Q: What does r²SCAN give for a Zn atom (bonded to 4 O; 2.86 Å from the defect) at interstitial H (charge -1; as a hydroxyl; nearest metals Zn at 2.4 Å, Ga at 2.5 Å, Ga at 2.7 Å, Zn at 2.9 Å and Zn at 2.9 Å) in non-crystalline InGaZnO4 (remark: not checked against measurements; a learned potential made the glass; it may ionize in a larger cell; metals trap two of the electrons, and in HSE06 such forms are almost never as stable as charge +1; without the cell's charged background, about 0.2 eV higher per unit of positive charge; with the core hole its sign may differ)?
A: The initial-state Zn 1s binding-energy shift (relative to its element's mean in the defect-free film) is 0.29 eV and the initial-state Zn 1s binding-energy shift (relative to the same atom without the defect) is 0.19 eV.